Computed values

tantalum (space group Im-3m, No. 229), random distribution of Zr on the Ta sublattice, 12.0 defects per 100 lattice sites, static lattice, directionally averaged
functional: r²SCAN + Kubo-Greenwood on PBEsol geometries
remark: spin-orbit coupling, which is left out, would probably raise it
residual electrical resistivity: 12.2 micro-ohm cm
ρ_res/c (c = defect concentration): 1.0 μΩ cm per % of sites

copper dialuminide (space group I4/mcm, No. 140), random distribution of Ni on the Cu sublattice, 6.2 defects per 100 lattice sites, i.e. 19% of the Cu sublattice, static lattice, directionally averaged
functional: r²SCAN + Kubo-Greenwood on PBEsol geometries
remark: the extrapolation to zero broadening is over 20% unsure; may be somewhat high, as the method gives the perfect crystal a resistivity too
residual electrical resistivity: 4.1 micro-ohm cm
ρ_res/c (c = defect concentration): 0.66 μΩ cm per % of sites